Calculated properties

At the QSGW level, Sc$_{2}$CdS$_{4}$ thiospinel shows a minimum direct band gap (QSGW) of 2.87 eV. In the lab, it shows a band gap of 2.3 eV (spinel). At the QSGW level, GaZn$_{2}$AgSe$_{4}$ [I-42m] shows a minimum direct band gap (QSGW) of 2.51 eV.